Within PBEsol+D3(BJ), BaSr2AlO4F in I4/mcm is found to have an effective mass of electrons of 0.37 m_0. C₈H₂₂N₂O₂₀ in P1̄, triclinic was studied in rev-vdW-DF2 (remark: doubtful), where its effective mass of electrons equals 6.71 m_0.